First-principles data

Ir2S3 in Pbcn, #60, Pt(Ir), substituted fraction x = 1/16 by GGA-PBEsol → computed maximum gap around the Fermi energy 0.600 eV, computed occupied-unoccupied gap 0.000 eV
Ba2Mg4In3Ga in C222, Zn substituting for In (4-fold site), 1 in 9 by r²SCAN → average DOS within approximately ±0.4 eV of the Fermi level 0.562 states/eV per atom
LaIrAl3 in I4mm, #107 by OFR2 → average DOS within approximately ±0.4 eV of the Fermi level 0.590 states/eV per atom
Ag2ZnSnS4 in I-42m, #121, Br(S), substituted fraction x = 1/16 by r²SCAN → lattice constant a 5.523 Å, c-axis lattice parameter 12.25 Å, mean dopant-site bond length (CN = 4) 2.812 Å, relative change in mean atomic volume 1.858 %
In6P2As3Sb in P1, #1, S(P) (site 1 of 2), substituted fraction x = 1/4 by r²SCAN → lattice constant a 4.368 Å, unit-cell parameter b 7.526 Å, c-axis lattice parameter 11.45 Å, mean dopant-site bond length (CN = 4) 2.699 Å, relative change in mean atomic volume 1.414 %
La6RhCo2 in P-31m, #162, Zr(La), substituted fraction x = 1/18 by r²SCAN → ΔE_sub 0.7 eV
MnPd12Au3 in P4/mmm, #123 by r2SCAN+rVV10 → average DOS within approximately ±0.4 eV of the Fermi level 1.014 states/eV per atom, maximum atom-resolved spin moment 4.267 μ_B
Cs2NbClI5 in I4mm, #107, K(Cs), 25% K substitution by DFT-LDA → average DOS within approximately ±0.4 eV of the Fermi level 0.782 states/eV per atom
(110) MoO2 surface in Fm-3m, #225, film 8.7 angstroms in thickness by HISS → computed band gap 2.9 eV
(10-10) BaPdO3 surface in P63mc, #186, film 9.8 angstroms in thickness by GGA-PBEsol → γ_surf 0.5 J/m²
BaScP in P4/nmm, #129, neutral V(Sc), 24-atom cell, chemical potentials of the pure elements by HSE (remark: doubtful: it includes the strain energy of another functional's geometry) → E_form 1.0 eV
(010) MgPd3P surface in P21/m, #11, film 7.8 angstroms in thickness by GGA-PBEsol → γ_surf 1.2 J/m²
(110) FePd4 surface in I4/m, #87, film 12.9 angstroms in thickness by MACE-MPA-0 (machine-learned potential) → γ_surf 1.7 J/m²
Sn2GeSe4 in C2/m, #12 by HSE → average DOS within approximately ±0.4 eV of the Fermi level 0.305 states/eV per atom
pyrochlore-type In2Si2O7 by rSCAN → hole effective mass mh* harmonically averaged over directions 1.629 m_e
(11-20) Sc4InGeC2 surface in P-6m2, #187, film 8.2 angstroms in thickness by HSE (remark: doubtful: it includes the strain energy of another functional's geometry) → γ_surf 1.6 J/m²
fcc Ir in Fm-3m, (311) surface, 3.5 Å film by r²SCAN → γ_surf 3.0 J/m²
In4PAs3 in Pmn21, #31 by r²SCAN → V/N 28 A^3/atom
tetragonal Ag2HgI4, neutral V(Ag) (site 1 of 2), 35-atom cell, chemical potentials of the pure elements by DFT-LDA (remark: doubtful: it includes the strain energy of another functional's geometry) → E_form 0.8 eV
FeIr2Pd in R3m, (11-20) surface, 4.0 Å film by HSE (remark: doubtful) → workfunction 4.3 eV
BaPdP in P-6m2, #187, neutral V(P), 24 atoms/cell by r²SCAN → average outward breathing displacement of the defect's nearest neighbours 0.316 Å, greatest distance moved by any host atom 0.316 Å
Na2BSO4F3 in P-1, #2, N(O) (site 2 of 4), 6.25% N substitution by WC → net μ_spin per cell 1 μ_B, maximum atom-resolved spin moment 0.769 μ_B
ZrFe4SiGe in Cmmm, #65 by HISS → net magnetization 1.6 μB per atom
SrZrN2 in R-3m, neutral Sr vacancy, 52-atom cell, from the pure elements by GGA-PBEsol (remark: doubtful) → E_form 4.1 eV